Simulation summary

Calculations on In3CuSb2Te2 (space group P-4m2, no. 115) with r2SCAN meta-GGA yield a formation energy of -0.30 eV/atom.